First-principles data

At the r2SCAN level, the Mössbauer signal from 193Ir nuclei in IrRhTi4 in P4/mmm, tetragonal shows an isomer shift against Ir metal (Ir) of 1.42 mm/s.
At the r2SCAN level, the Mössbauer signal from 193Ir nuclei in Ir3Ta in P6_3/mmc, hexagonal shows an isomer shift against Ir metal (Ir) of 0.52 mm/s.
According to r2SCAN, the Mössbauer signal from 193Ir nuclei in CInIrLa2 in P4/mmm, tetragonal has an isomer shift against Ir metal (Ir) of 1.33 mm/s.
According to r2SCAN, the Mössbauer signal from 193Ir nuclei in IrZn3 in I4/mmm, tetragonal has an isomer shift against Ir metal (Ir) of -0.84 mm/s.
According to r2SCAN, the 193Ir Mössbauer spectrum of Ba3SrIr2O9 in P-3m1 has an isomer shift against Ir metal (Ir) of -0.11 mm/s.
At the r2SCAN level, the Mössbauer signal from 193Ir nuclei in IrMgNiSc in F-43m, cubic shows an isomer shift against Ir metal (Ir) of 1.38 mm/s and a quadrupole splitting (Ir) of 0.00 mm/s.
According to r²SCAN+rVV10, the Mössbauer signal from 193Ir nuclei in Cl6IrPbRb in P-31c, trigonal has an isomer shift against Ir metal (Ir) of -2.04 mm/s.
At the r2SCAN level, the Mössbauer signal from 193Ir nuclei in BiCa2IrO8 in Cmmm, orthorhombic shows an isomer shift against Ir metal (Ir) of 1.83 mm/s.
At the r2SCAN level, the Mössbauer signal from 193Ir nuclei in CoIrSi in Pnma, orthorhombic shows an isomer shift against Ir metal (Ir) of 0.07 mm/s.
At the r2SCAN level, the 193Ir Mössbauer spectrum of Zr2NbIr in P4/mmm shows an isomer shift against Ir metal (Ir) of 1.35 mm/s.
At the r2SCAN level, the Mössbauer signal from 193Ir nuclei in FeGeIrMn in Pmn2_1, orthorhombic shows an isomer shift against Ir metal (Ir) of 0.04 mm/s.
At the r2SCAN level, the Mössbauer signal from 193Ir nuclei in Ir2MgTa2 in P4/mbm, tetragonal shows an isomer shift against Ir metal (Ir) of 1.52 mm/s.
According to r2SCAN, the Mössbauer signal from 193Ir nuclei in IrLa4Sn in P2_1/m, monoclinic has an isomer shift against Ir metal (Ir) of 2.94 mm/s.
At the r2SCAN level, the Mössbauer signal from 193Ir nuclei in AuIrS2 in C2/c, monoclinic shows an isomer shift against Ir metal (Ir) of -0.48 mm/s.
At the r2SCAN level, the Mössbauer signal from 193Ir nuclei in AgCrIrO6 in P-31c, trigonal shows an isomer shift against Ir metal (Ir) of 0.64 mm/s.
At the r2SCAN level, the 193Ir Mössbauer spectrum of BiScIrO6 in P-31c shows an isomer shift against Ir metal (Ir) of 0.64 mm/s.